Calculated properties

1. AlGa3P4 (I-42m, No. 121): r2SCAN formation enthalpy -0.58 eV atom⁻¹
2. MoTe2 (R3m): HSE06+D3 optical dielectric constant 16.60, lowest Γ-point optical vibrational wavenumber 131 cm-1, highest Γ-point phonon frequency including LO–TO splitting 314 cm-1 [measured: MoTe2 (2H, P63/mmc): electronic permittivity = 8.4 (along c, from reflectance at 1.6 um, at liquid-nitrogen temperature)]
3. InGeAsSe (R3m, No. 160): r2SCAN+rVV10 average volume per atom 26.7 Å³ per atom
4. TlGaTe2 (thallium gallium ditelluride) (I4/mcm, No. 140), temperature: 600, bands: hse06, carriers: electrons, doping: 19: strained cells' stresses (r2SCAN) AMSET input longitudinal modulus 44 GPa
5. VTiMnO4 (P4122, No. 91): r2SCAN+U with independent particles and r2SCAN+U's gap high-frequency dielectric constant ε_∞ in the independent-particle approximation 7.16, linear absorption coefficient at a wavelength of 589 nm 1.24 per μm, photovoltaic efficiency limit for an absorber thickness of 30 nm 13.3 %
6. RhCuO2 (R-3m, No. 166), temperature: 300: Boltzmann equation in PET-OMat, on a structure that the potential relaxed and DFT didn't off-diagonal share of the lattice thermal conductivity at room temperature in an MLIP-based BTE calculation 0.38 %, τ_4ph⁻¹/τ_tot⁻¹ for heat-carrying phonons at room temperature (machine-learned potential, Boltzmann equation) 26.3 %, MFP below which phonons contribute 50% of κ_lat at room temperature (ML potential, BTE) 35.3 nm, a-axis lattice thermal conductivity at room temperature (BTE, machine-learned potential) 28.06 W/(m·K), κ_lat along the b axis at room temperature from the phonon Boltzmann equation with a machine-learned potential 28.06 W/(m·K), MLIP-based BTE lattice thermal conductivity along c at room temperature 26.46 W/(m·K)
7. ringwoodite (dimagnesium silicate): Boltzmann equation in r2SCAN wave-like tunneling fraction of the lattice thermal conductivity at room temperature from the Boltzmann transport equation with r2SCAN 1.95 %, lattice thermal conductivity anisotropy ratio κ_max/κ_min at room temperature (BTE, r2SCAN) 1.00, smallest principal value of the lattice thermal conductivity tensor at room temperature from the Boltzmann transport equation with r²SCAN 33.37 W/(m·K), r2SCAN BTE mode-averaged phonon linewidth normalized by frequency at room temperature 0.79 %, isotropic average of the lattice thermal conductivity tensor at room temperature (Boltzmann transport, r2SCAN meta-GGA) 33.37 W/(m·K) [measured: Mg2SiO4 (Pnma): thermal conductivity = 0.034 W/(cm K), or 3.4 W/(m K) (ceramic, 298 K, sintered, bulk density 2.8 g/cm3)]
8. Ti4Bi2Pb2O13 (Imm2, No. 44): r2SCANh average volume per atom 12.9 Å³ per atom